Computed values

V_{F}× in cesium bismuth fluoride (Cs₂BiF₆) in P3̄m1 (27 atoms per supercell) was studied in HSE (remark: doubtful: the average over energy may be far from the value at the Fermi level itself, and can even change the other way), where its density of states within about 0.4 eV of the Fermi energy equals 0.018 states/eV per atom. The (110) surface of Fe4Pt in I4/m (13.8 Å film) was studied in HSE, where its vacuum work function equals 3.46 eV. Sb_{Te} (next to 2 Cu) in yttrium copper telluride (YCuTe₂) in P2/m (1/16 substitution) was studied in r²SCAN, where its ΔE_sub equals 1.42 eV. The (001) face of vanadium palladium nickel germanide (VPd₂NiGe₂) in P4̄m2 (19.9 Å thick) was studied in GGA-PBEsol, where its magnetization M equals 0.35 μB per atom. Within r²SCAN, a (001)-oriented intermetallic Ca₃Pt₄Ga₂ surface in C2/m (16.9 Å thick) is found to have an avg. NN distance rNN of 2.668 angstrom, a distance between the top and bottom atomic planes of the slab of 15.13 angstrom and a shortest interatomic distance d_min of 2.503 angstrom. Within r²SCAN, V_{Au}× (next to 6 Ba and 1 Pt) in intermetallic Ba₆PtAu₂Zn in R3 (30 atoms per supercell) is found to have a density of states within about 0.4 eV of the Fermi energy of 0.829 states/eV per atom. Within GGA-PBEsol, Pb_{Ag} (site 2 of 3) in Ag₄SiSe₄ in Cm (1/16 substitution) is found to have a cell parameter a of 9.241 angstrom, a lattice parameter b of 8.725 angstrom, a unit-cell edge length c of 6.672 angstrom, an avg. dopant–NN distance (7 neighbors) of 3.029 angstrom and a change in average atomic volume of 2.456 %. Within HSE, the (10-10) surface of Pb4S2SeTe in R-3m (6.2 Å film) is found to have a theoretical min. direct gap of 0.851 eV. Within DFT-LDA, the (110) face of lanthanum yttrium copper oxide (La₂YCu₃O₆) in C2/m (3.6 Å thick) is found to have an E_vac − E_CBM of 2.66 eV. Within DFT-LDA, a (100)-oriented intermetallic Pt₂Pd₈Bi surface in C2/m (13.8 Å thick) (remark: doubtful: it includes the strain energy of another functional's geometry) is found to have a surface energy σ of 2.56 J/m². Within r²SCAN, Cd₃Hg₃S₂Se₄ in P1 is found to have a ρ_calc of 6.503 g cm⁻³, an avg. NN distance rNN of 2.594 angstrom, a cell parameter a of 7.440 angstrom, a lattice parameter b of 7.444 angstrom, a unit-cell edge length c of 7.444 angstrom and an average distance from Cd to its 4 nearest neighbors of 2.616 angstrom. Within GGA-PBEsol, the (001) face of molybdenum palladium nitride (Mo₃Pd₂N) in P4₁32 (5.1 Å thick) is found to have a density of states within about 0.2 eV of the Fermi energy of 1.072 states/eV per atom.